DFT results

| formula | symmetry | method | remark | ΔE_mix vs. Fm-3m CaS and Fm-3m PbS [meV/atom] |
|---|---|---|---|---|
| CaPbS2 | P4/mmm, No. 123 | GGA-PBE | doubtful | 17.17 |